Task: estimate the RPBE//r2SCAN+rVV10 result for bis(cyclopentadienyl)dihydridomolybdenum adsorbed on clean (110) facet of Mo (1.12 nm² cell) (remark: not checked against measurements; the adsorbed molecule has a nearly broken bond).
Answer: molecular adsorption energy (negative if bound) -1.08 eV

Q: What does DFT-r2SCAN give for an O atom (bonded to 4 In; 3.65 Å from the defect) at an O vacancy (charge 0; the missing O was bonded to 2 In and 2 Zn; nearest metals Zn at 1.7 Å, In at 1.7 Å, In at 2.3 Å, Zn at 3.0 Å and Ga at 3.5 Å) in amorphous oxide with a metal composition of In:Ga:Zn = 1:1:2 (remark: not checked against measurements; a learned potential made the glass; the structure isn't a minimum in HSE06; with the core hole its sign may differ)?
A: The initial-state O 1s binding-energy shift (relative to its element's mean in the defect-free film) is 0.03 eV and the initial-state O 1s binding-energy shift (relative to the same atom without the defect) is -0.10 eV.

Task: estimate the PBE0-D3(BJ)/SMD//B3LYP-D4 result for Si-H scission by F⁻(aq) (SiGe model cluster: Si(GeH3)2(OH)-H) (3 further explicit waters, etchant at 1 mol/L, associative path) (remark: this method missed its lab check; the change with temperature is unreliable; rough, as its top isn't a saddle).
Answer: log10 of the Eyring rate per bond in s⁻¹ (80 °C, 1 mol/L of etchant) -2.1

Task: estimate the transition-state theory on RPBE with r2SCAN+rVV10's prefactor result for a single adatom of Cu on the Ru(0001) substrate capped with one pseudomorphic W layer (remark: not checked against measurements; the added element's arrangement is assumed).
Answer: rate per path of hopping in the easiest direction (25 °C) 5.5e+10 s⁻¹

Q: What does DFT-HSE06 give for an oxygen–silicon divacancy in sinoite (Si2N2O) (charge -3, spin 1/2, about C1 symmetry, nucleus: N with 3 Si at 1.72 to 1.75 Å, 1.75 Å from the atom with the most spin)?
A: The net p spin on the atom (in its PAW sphere) is 0.037 electrons.

Task: estimate the r2SCAN+rVV10 result for Sc-doped wurtzite AlN with Sc on 41.7% of cation sites, confined to alternate (0001) planes (stress-free, Al28Sc20N48 cell) (remark: this method missed its lab check).
Answer: electromechanical coupling kt² 14.5 %

Q: What does r2SCAN+rVV10 give for Ru_3 cluster on the clean GaN(10-10) surface (lowest form found, unreacted with the surface) (remark: this method missed its lab check; the flat form isn't level)?
A: The binding energy per atom against isolated adatoms (positive if bound) is 1.16 eV, the energy to detach one atom as an isolated adatom is 1.30 eV, the energy per atom relative to the bulk metal is 2.52 eV and the binding energy per atom against free atoms (positive if bound) is 4.15 eV.

Task: estimate the RPBE//r2SCAN+rVV10 result for the etch step PF3(g) → F (on 1 In and 1 Zn) + PF2 (on 1 O) (PF3 breaking its P-F bond) on bare amorphous InGaZnO4 (1.16 nm² cell) (remark: not checked against measurements; one patch of a glass that a learned potential made).
Answer: adsorption energy before reaction (negative if bound) 0.21 eV and reaction energy (from the separated reactants to the product) -0.48 eV

Task: estimate the rev-vdW-DF2 result for CN* dissociation to C* and N* on RuAl(100) terminated by Al (remark: this method missed its lab check).
Answer: activation barrier from the adsorbed reactant 1.99 eV

Task: estimate the r2SCAN+rVV10 result for one Fe atom on defect-free freestanding single-layer 1T-PtS2 (remark: this method missed its lab check).
Answer: binding energy (at its deepest site, against the free atom, positive if bound) 3.39 eV, energy relative to the free atom (at the transition state for passing through) -1.47 eV, energy relative to bulk Fe (at its deepest site) 1.50 eV and energy relative to bulk Fe (at the transition state for passing through) 3.41 eV

Task: estimate the r2SCAN on rescaled PBEsol geometries result for cleavage through a sheet of Ge on Co sites in the (0001) plane of Co (P63/mmc) (4.78 Ge per nm² or 1 per 4 primitive cells of the plane, neutral cell, cut between atomic planes 1.98 Å apart) (remark: not checked against measurements).
Answer: change in the rigid work of separation per Ge atom (from the pure crystal's) -1.19 eV, peak traction (in rigid separation, estimated at PBEsol's peak opening) 27.9 GPa and relative change in the peak traction (from the pure crystal's, estimated at PBEsol's peak opening) -19.6 %

Q: What does transition-state theory on r2SCAN+rVV10 give for the reaction Ru(EtCp)2 → C14H17Ru* + H* (by C-H scission, on the surface's metal atoms; Ru(EtCp)2 = bis(ethylcyclopentadienyl)ruthenium) at a full inhibitor layer of bis(dimethylamino)dimethylsilane (bound by SiMe2(NMe2)2 → SiC4H12N* + C2H6N*; 1.1 per nm²) on pristine TiN(100) (1.78 nm² cell, gas at 10 Pa) (remark: not checked against measurements; from a constrained structure, not a true saddle; with estimated vibrations)?
A: The Arrhenius activation energy of the reaction from the adsorbed state (250 °C) is 1.48 eV, the log10 of the prefactor of the reaction from the adsorbed state in s⁻¹ (250 °C) is 13.5, the log10 of the rate constant of the reaction from the adsorbed state in s⁻¹ (250 °C) is -0.8 and the log10 of the reaction probability per collision (250 °C) is -12.6.

Task: estimate the ωB97M-V//ωB97X-D3(BJ) result for the gas-phase dissociation GeMe(OMe)2 → Ge(OMe)2 + CH3 (remark: not checked against measurements).
Answer: bond dissociation energy at 0 K 0.92 eV

Task: estimate the r2SCAN + Landauer transport result for the bcc W(110) / L10 TiAl(101) junction (listed from the bottom up, matched at 12:6 surface cells, strained by up to 2.4%, close-packed rows parallel) (remark: this method missed its lab check on sharp joins of pure metals; an idealized interface; may not be converged; its magnetic state is unsure).
Answer: specific resistance of one spin channel alone (spin up) 5.38 fΩ m² and specific resistance of one spin channel alone (spin down) 5.85 fΩ m²

Task: estimate the r2SCAN+rVV10 result for the reaction O-[C6H15Si]* + MoCl5 → O-MoCl4* + [C6H15Si]Cl at a full inhibitor layer of (tert-butyl)(dimethylamino)dimethylsilane (bound by SiMe2(tBu)(NMe2) + H* → SiC6H15* + C2H7N; 2.1 per nm²) on amorphous SiO2 with 4.1 OH per nm² (1.45 nm² cell) (remark: not checked against measurements; a higher saddle may lie on the way; one patch of a glass that a learned potential made; the slab has a lower form).
Answer: transition-state energy (relative to the separated reactants) 2.44 eV and activation barrier (from the adsorbed state) 3.15 eV

Q: What does PBE0-D3(BJ)//ωB97X-D3(BJ) give for the gas-phase dissociative electron attachment e⁻ + HMe-amd → CH3NCCH3 + NHMe⁻ (parent molecule: N,N'-dimethylacetamidine) (remark: not checked against measurements)?
A: The thermochemical threshold energy at 0 K is 3.55 eV.